Calculations on tetragonal Ti2Fe in #139 with EAM (force field) (remark: doubtful: it relaxed to a cell whose proportions differ from the given one's by over 8%) yield a Voigt–Reuss–Hill shear modulus of 40.42 GPa, a VRH Young's modulus of 109.8 GPa, an elastic stiffness constant C11 of 140.3 GPa, an elastic stiffness constant C12 of 122.5 GPa, an elastic stiffness constant C13 of 119.3 GPa and an elastic stiffness constant C33 of 154.0 GPa.